r2SCAN run on Er4Ir3Pt9 (Pm-3m, No. 221), carbon interstitial (remark: 4f moments left out) finished: E_b of one added C atom = 0.92 eV, ΔV_rel(C_i) = 6.5 Å³, Δμ_tot of the cell upon incorporation of a single C atom = 0.00 μ_B
r2SCAN run on Ni9Be2Ge2As2 (Fmm2, No. 42), carbon interstitial finished: E_b of one added C atom = -2.75 eV, ΔV_rel(C_i) = 11.6 Å³, Δμ_tot of the cell upon incorporation of a single C atom = 0.00 μ_B
revTPSS run on TbNi3GaB (P6/mmm), interstitial C (remark: in a cell of 12 atoms) finished: E_b of one added C atom = -1.48 eV, ΔV_rel(C_i) = 8.7 Å³
r2SCAN run on Tb2MgNi9Zn3B3 (R-3m), interstitial C (remark: in a cell of 36 atoms) finished: E_b of one added C atom = -2.35 eV, ΔV_rel(C_i) = 9.4 Å³
r2SCAN run on Ti4Ni15Si (P4/m, No. 83), carbon interstitial finished: E_b of one added C atom = -1.53 eV, ΔV_rel(C_i) = 8.3 Å³, Δμ_tot of the cell upon incorporation of a single C atom = 0.00 μ_B
r2SCAN run on Pd38Zn6As (Amm2), interstitial C finished: E_b of one added C atom = 0.03 eV, ΔV_rel(C_i) = 6.8 Å³, Δμ_tot of the cell upon incorporation of a single C atom = -1.23 μ_B
r2SCAN run on D022 TaNi3 (I4/mmm, No. 139), carbon interstitial finished: E_b of one added C atom = -1.15 eV, ΔV_rel(C_i) = 9.0 Å³, Δμ_tot of the cell upon incorporation of a single C atom = 0.00 μ_B
r2SCAN run on La15Pt44B16 (I4mm), interstitial C finished: E_b of one added C atom = 1.53 eV, ΔV_rel(C_i) = 3.4 Å³, Δμ_tot of the cell upon incorporation of a single C atom = 0.00 μ_B
r2SCAN run on HfNi4As2 (P4_2/mnm, No. 136), carbon interstitial finished: E_b of one added C atom = -2.32 eV, ΔV_rel(C_i) = 12.7 Å³, Δμ_tot of the cell upon incorporation of a single C atom = 0.00 μ_B
BEEF-vdW run on ZrNi4Cd (F-43m, No. 216), carbon interstitial (remark: in a cell of 24 atoms) finished: E_b of one added C atom = -2.19 eV, ΔV_rel(C_i) = 11.6 Å³
r2SCAN run on Ni2GaAl (Fm-3m, No. 225), carbon interstitial finished: E_b of one added C atom = -2.89 eV, ΔV_rel(C_i) = 10.4 Å³, Δμ_tot of the cell upon incorporation of a single C atom = 0.00 μ_B
r2SCAN run on ZrNi4Ag (F-43m, No. 216), carbon interstitial (remark: sensitive to the k-mesh) finished: E_b of one added C atom = -2.19 eV
r2SCAN run on Ni3Ga2Ge (P2_12_12_1, No. 19), carbon interstitial finished: E_b of one added C atom = -3.23 eV, ΔV_rel(C_i) = 15.8 Å³, Δμ_tot of the cell upon incorporation of a single C atom = 0.00 μ_B
r2SCAN run on PdPt5 (Cmmm), interstitial C finished: E_b of one added C atom = -1.47 eV, ΔV_rel(C_i) = 8.7 Å³, Δμ_tot of the cell upon incorporation of a single C atom = -3.54 μ_B
r2SCAN run on PaCo3B2 (P6/mmm, No. 191), carbon interstitial finished: E_b of one added C atom = -1.43 eV, ΔV_rel(C_i) = 8.6 Å³, Δμ_tot of the cell upon incorporation of a single C atom = -1.12 μ_B
r2SCAN run on Ni3Ge2 (R-3m, No. 166), carbon interstitial finished: E_b of one added C atom = -1.96 eV, ΔV_rel(C_i) = 12.6 Å³, Δμ_tot of the cell upon incorporation of a single C atom = 0.00 μ_B